| Crystal | Theory | Shortest distance across [Å] | Interface dipole [eV] |
|---|---|---|---|
| Ccce AuSn4(110) on P63mc CuI(10-10) | r2SCAN+rVV10 | 2.57 | -0.530 |